When the (100) facet of tetragonal Cs2CuAuCl2Br4 (I4/mmm, no. 139) (7.5 Å thick layer) is calculated with GGA-PBEsol, the surface energy σ is 0.1 J/m^2.